DFT results

Crystal & Case & Functional & Remark & Result \\
\hline
Ga on Al's site near the interface of Al2O3 on Al0.25Ga0.75N(0001) & 4.8 Å into the amorphous Al2O3 from interface 1, the Ga face, (0001), of Al0.25Ga0.75N against Al2O3, at a site bonded to 4 O & HISS & one site in one model; the same calculation in HSE06 missed its lab check & thermodynamic charge transition level ε(0/-2) referenced to the Al₀.₂₅Ga₀.₇₅N valence band maximum 4.32 eV \\
near-interface Ga dangling bond (N3 backbonds) + NH₂, SiO₂ on polar Al₀.₂₅Ga₀.₇₅N & site in Al₀.₂₅Ga₀.₇₅N, distance to interface 1 = 0.6 Å, Al₀.₂₅Ga₀.₇₅N(0001) metal face next to SiO₂ & HISS & one site in one model; a metastable level in HSE06; a lower structure may be missing; the passivant also bonds to other atoms; its depth differs with its charge; the same calculation in HSE06 missed its lab check & thermodynamic charge transition level ε(+2/+1) referenced to the Al₀.₂₅Ga₀.₇₅N valence band maximum 1.26 eV; thermodynamic charge transition level ε(+1/0) referenced to the Al₀.₂₅Ga₀.₇₅N valence band maximum 0.73 eV \\